rutile polymorph of TiO2, (101) film at +2% biaxial strain, space group P1, the ideal rutile cell's axes, single domain at 0 K and fixed strain
functional: LDA
remark: the same calculation in r2SCAN+rVV10 missed its lab check; its symmetry isn't settled; undoped rutile TiO2 comes out much too soft
mean static permittivity: 445
static permittivity normal to the film: 386
static permittivity along a: 301
static permittivity along b: 262
static permittivity along c: 770

Si4O5N2 on Si(001), Si dangling bond (backed by three Si, a model of the Pb1 centre) near the interface, 1.0 Å into the Si from interface 2, total charge -1, reaction: Si-H → bare Si + H in a nearby bond
functional: r2SCAN + harmonic transition-state theory
remark: one path at one site in one model; a carrier stays in the bands, so the reacting atoms have another charge; only H's modes are counted, with one too many at the saddle; no tunnelling; the same calculation in HSE06 missed its lab check
kinetic isotope effect on the forward rate, hydrogen over deuterium (at 125 °C): 1.4
kinetic isotope effect on the forward rate, hydrogen over deuterium (at 400 °C): 1.2

the gas-phase dissociative electron attachment e⁻ + InCl2(StBu) → InCl(StBu)⁻ + Cl
functional: PBE0-D3(BJ)//ωB97X-D3(BJ)
remark: not checked against measurements
thermochemical threshold energy at 0 K: 1.02 eV

OH-terminated a-Ta2O5 with 1.6 HF/nm² adsorbed (rearranged structure), in-plane supercell area: 1.27 nm2
functional: r2SCAN+rVV10
remark: one patch of a glass that a learned potential made
number of broken back bonds in the cell: 0.0

HF on Ni/Si-terminated NiSi(111)
functional: optB88-vdW//rev-vdW-DF2
remark: the same calculation in rev-vdW-DF2 missed its lab check on binding energies
harmonic free energy of adsorption at 10 Pa (200 °C): 0.68 eV
harmonic free energy of adsorption at 10 Pa (300 °C): 0.86 eV
harmonic free energy of adsorption at 10 Pa (400 °C): 1.05 eV

H-covered 4H-SiC(0001) with one adatom bound to each topmost Si, etch step F2(g) → F (on the site's neighbour H) + F (on the site's own Si), with the surface's Si-H parted, which frees HF (the first reaction of F2 near the Si-C back bond of (*C)3SiH), lateral cell size: 0.98 nm²
functional: r2SCAN+rVV10
remark: this method missed its lab check on barriers; another bond may react more easily; no saddle was found; on the hexagonally stacked one of this polytype's two terraces
activation barrier (from the start of the path): 0.00 eV

CH3 adsorbed on Al-terminated Al3Ta(110)
functional: rev-vdW-DF2
remark: this method missed its lab check
adsorption energy (negative if bound): -2.13 eV
formation energy (against CH4(g) and H2(g)): 0.33 eV

free pair of neutral copper and bromine atoms, lowest potential curve found, separated-atom asymptote set to zero
functional: scalar-relativistic LDA
remark: not checked against measurements
interaction energy (0.25 Å apart): 10310.7 eV
interaction energy (0.3 Å apart): 6798.4 eV
interaction energy (0.35 Å apart): 4482.8 eV
interaction energy (0.4 Å apart): 3079.9 eV
interaction energy (0.45 Å apart): 2205.6 eV
interaction energy (0.5 Å apart): 1609.1 eV

gaseous NFCl2, name: dichlorofluoroamine
functional: ωB97X-D3(BJ)
N-F distance: 1.393 Å
N-Cl distance (center to ligand): 1.736 Å
Cl-N-Cl angle: 108 degrees
Cl-N-F angle: 105 degrees

one I solute atom at a substitutional site 1.9 Å under the FM Co(0001) surface
functional: r2SCAN+rVV10 on rescaled rev-vdW-DF2 geometries
remark: the same calculation in rev-vdW-DF2 missed its lab check on pure metals
substitution energy (I taken from gaseous HI minus ½ H2, Co returned to ferromagnetic solid Co): 3.54 eV
segregation energy (from the like site 4.0 Å deep, negative if this site is favored): 0.27 eV

amorphous In-Ga-Zn oxide (In:Ga:Zn = 3:1:2), O atom (bonded to 2 In and 2 Zn at 1.93 to 2.32 Å), defect-free, quenched sample 5
functional: r2SCAN with semicore states
remark: such values missed their lab check; a learned potential made the glass; the sign means little, as η is near 1
quadrupole coupling C_Q of ¹⁷O: 2.62 MHz

rutile TiO2 with 2 Al for Ti and 1 O vacancy in 8 formula units, lowest arrangement found, (110) film at +2% biaxial strain, space group Cm, the ideal rutile cell's axes a ≤ b, single domain at 0 K and fixed strain
functional: r2SCAN+rVV10 with PBEsol's Born charges and ε∞
remark: this method missed its lab check; the cell is polar, so this may be a frozen ferroelectric's response; undoped rutile TiO2 comes out much too soft
permittivity between fields of ±1 MV/cm (normal to the film): 44.7
polarization induced by 1 MV/cm (normal to the film, in the stiffer sense): 3.19 μC/cm²
energy density stored at 1 MV/cm (normal to the film, in the stiffer sense): 1.54 J/cm³

silicon vacancy (V_Si) near the interface of SiO2 with (001)-oriented Si0.75Ge0.25 coherently strained to silicon, depth in Si0.75Ge0.25 = 0.6 Å relative to interface 2, first-shell neighbours 2×O, 2×Si
functional: HSE06
remark: one site in one model
net spin moment (charge state 0): 0.00 μB
shortest distance across the vacancy, O-Si (charge state 0): 1.63 Å

breaking of the Hf-O bond in a cluster model of HfO2, Hf(OH)3-OHf(OH)3, on reaction with HCl in the aqueous phase, 3 extra explicit H2O, [preassociated etchant] = 1 M, via initial coordination of the entering group to the metal
functional: ωB97M-V/SMD//B3LYP-D4
remark: this method missed its lab check; the change with temperature is unreliable; the metal has fewer neighbors than in many solids, so may react far more easily than its film; the metal may hold too few waters; ωB97M-V's barriers on metals are below measured ones; forms with a further bridge, which can be much lower, were left out
Gibbs energy barrier at 80 °C (largest rise from the reactants or any minimum reached first): 58.0 kJ/mol
log10 of the Eyring rate per bond in s⁻¹ (80 °C, 1 mol/L of preassociated etchant): 4.3

a-In–Ga–Zn–O with cation ratio In:Ga:Zn = 1:3:6, O atom (bonded to 1 Ga and 2 Zn at 1.83 to 1.95 Å), pristine, quenched model 3
functional: LAK on r2SCAN geometries
remark: such values missed their lab check; a learned potential made the glass
quadrupole coupling C_Q of ¹⁷O: 4.18 MHz

bare W(110), reaction MoCl5 → MoCl4* + Cl* at a full inhibitor layer of diethyl sulfide (bound by Et2S → C2H5S* + C2H5*; 2.7 per nm²), less one molecule per cell,, 1.48 nm² cell
functional: rev-vdW-DF2//r2SCAN+rVV10
remark: not checked against measurements; the inhibitors move aside, over an unknown barrier
reaction energy (from the separated reactants to the adsorbed products): -5.21 eV

the gas-phase reaction Al(iPr-amd)(CH3)2 → Al(CH3CH(CH2)NC(CH3)NCH(CH3)CH3)(CH3) + CH4, iPr-amd: N,N'-diisopropylacetamidinate
functional: transition-state theory on CCSD(T)//PBE0-D3(BJ) with Lindemann falloff
remark: the same calculation in ωB97M-V missed its lab check on main-group rates
log10 of the rate constant in s⁻¹ (300 °C, in 100 Pa of N2): -13.8

In substituting for Ga at the 180° domain wall on (10-10) in wurtzite GaN, inversion boundary IDB* with zigzag structure, defect with q = 0, periodic wall area 99 Å² per defect
functional: r2SCAN+rVV10
remark: not checked against measurements
binding energy to the wall (positive if they attract): 0.007 eV
size of its energy difference between the two domains: 0.000 eV

single N-for-O substitution in an amorphous oxide with cation composition In:Ga:Zn = 1:2:1, site: O, original neighbors: Ga 1.84 Å, Ga 1.93 Å, In 2.10 Å, Zn 2.30 Å, Fermi level: CBM, reference states: ½N2 and ½O2
functional: DD-PBE0
remark: a learned potential made the glass; not checked against measurements, and a related check on crystals missed; a single hole may be bound too weakly; one site in one model
formation energy (charge 0): 4.68 eV

gas-phase reaction Cu(hfac)(NMe3) → Cu(hfac) + NMe3, hfac: hexafluoroacetylacetonato
functional: PBE0-D3(BJ)
remark: this method missed its lab check
bond dissociation enthalpy at 298 K: 142.3 kJ/mol
reaction entropy at 298 K and 1 bar: 161 J/(mol K)

bare Ru(0001) slab, reaction HfCp(OMe)3 → Hf(C5H5)(OMe)2* + OMe* (HfCp(OMe)3 = (cyclopentadienyl)trimethoxohafnium) at a full inhibitor layer of bis(dimethylamino)dimethylsilane (bound by SiMe2(NMe2)2 → SiC6H17N2* + ½ H2; 1.9 per nm²), 1.57 nm² periodic slab model
functional: rev-vdW-DF2//r2SCAN+rVV10
remark: not checked against measurements; the inhibitors move aside, over an unknown barrier
transition-state energy (relative to the separated reactants): 1.97 eV
activation barrier (from the adsorbed state): 2.58 eV
shift of the transition-state energy by the inhibitor (inhibited less uninhibited surface, each at its best site): 3.82 eV
reaction energy (from the separated reactants to the adsorbed products): 1.22 eV

interstitial F in amorphous In-Ga-Zn oxide (In:Ga:Zn = 2:3:1), charge -1, as a fluoride ion, with F bonded to Zn at 2.10 Å, In at 2.18 Å, In at 2.55 Å, In at 2.63 Å
functional: r²SCAN
remark: a learned potential made the glass
highest harmonic wavenumber of the defect's atoms, with the host held: 345 cm-1
Bader charge of that F: -0.80 e

tetragonal P42/nmc Hf0.5Zr0.5O2 with Ba substituting 3.12% of the cation sites and charge-compensating vacancies on 1.56% of the O sites, ε_xx = ε_yy = +2% referred to the polar phase's (111) plane, this phase's own lowest-energy orientation, one SQS realization, Zr16Hf15BaO63
functional: LDA
remark: not checked against measurements; the tetragonal cell is distorted, and is tetragonal only on average
shortest edge of the pseudocubic cell: 5.091 Å
middle edge of the pseudocubic cell: 5.104 Å
longest edge of the pseudocubic cell: 5.126 Å

Ir(111) with adsorbed CHNC
functional: rev-vdW-DF2
remark: this method missed its lab check
formation energy (against CH4(g), NH3(g) and H2(g)): 3.43 eV